Computed values

[GGA-PBEsol] ordered ZnS0.5Se0.5 (space group No. 122), ε_biax = +1% in the (110) plane, all other strains zero: calculated band gap = 1.54 eV
[r2SCAN+rVV10] HRhS2 (space group No. 31): calculated band gap = 0.53 eV
[MS0] ZrZnIn (space group P63/mmc): calculated band gap = 0.00 eV
[HSE06] Na3GaP2O8 (space group No. 12): calculated band gap = 6.06 eV
[HSE12] Fe3PdN (space group No. 221): calculated band gap = 0.00 eV
[GW (G₀W₀@HSE06)] Ga2Sc2AlN5 (space group No. 160), at a pressure of 3 GPa: calculated band gap = 1.96 eV
[GGA-PBEsol] AgCuAl (space group P-3m1): calculated band gap = 0.00 eV
[HSE06] Ca2Nb2O7 (calcium pyroniobate) (space group No. 12): calculated band gap = 5.71 eV; vs observed: Ca2Nb2O7 (phase not stated): band gap = 4.3 eV (powder)
[r2SCAN50] Ca4AsTe2Cl (space group No. 139), in the Ca4SbTe2Cl lattice: calculated band gap = 4.64 eV
[M06-SX] PbHg4SeTe4 (space group R3m): calculated band gap = 0.41 eV
[HSE06] CaMg2CdO4 (space group No. 65), ε_biax = +3% in the (001) plane, all other strains zero: calculated band gap = 3.42 eV
[HSE06] Sc3Zr (space group Pm-3m): calculated band gap = 0.00 eV
[HISS] Hf4GeC2P (space group No. 187): calculated band gap = 0.00 eV
[HISS] CsRbAu2H6 (space group No. 119): calculated band gap = 3.82 eV
[PBEsol+DMFT] VNbCSn (space group P-3m1): calculated band gap = 0.00 eV
[TASK] Sc2Se3 (scandium(III) selenide) (space group No. 71): calculated band gap = 1.55 eV; vs observed: Sc2Se3 (Fddd): band gap = 2.13 eV
[AK13] CdAlPS (space group R3m): calculated band gap = 3.41 eV
[HSE06] Ba2Te2SeS (space group No. 1), (001) plane strained biaxially by +1.2%: calculated band gap = 1.42 eV
[HSE03] Mo6PtAg (space group No. 200): calculated band gap = 0.00 eV
[sX-LDA] chalcopyrite copper indium sulfide (space group No. 122): calculated band gap = 1.28 eV; vs observed: band gap = 1.56 eV
[HSE06] Zr3Pd4Bi3As (space group No. 23): calculated band gap = 0.55 eV
[HISS] ZrPdGa (space group No. 8): calculated band gap = 0.00 eV
[HSE06] GeC (germanium carbide) (space group No. 160): calculated band gap = 2.76 eV
[revM11] CH3Cl (space group No. 36): calculated band gap = 12.63 eV
[HSE06] CoNi3Al8 (space group Pm-3m): calculated band gap = 0.00 eV
[HSE12s+SOC] Al2InGaN4 (space group No. 38): calculated band gap = 3.17 eV
[GGA-PBEsol] Na2Li2HfO4 (space group C2/m): calculated band gap = 3.29 eV
[HSE06] ordered Mg0.4Zn0.6S (space group No. 119): calculated band gap = 3.71 eV
[HSE06+D3(BJ)] C2ClNO (space group P-1), at 6 GPa: calculated band gap = 4.25 eV
[r²SCAN] Ti2VBi (space group No. 123): calculated band gap = 0.00 eV
[r²SCAN] MgHg3S2Te2 (space group No. 160), (0001) plane strained biaxially by -2%: calculated band gap = 0.00 eV
[r2SCAN+D4] Hg3ZnSeTe3 (space group No. 25), (001) plane strained biaxially by +2.4%: calculated band gap = 0.00 eV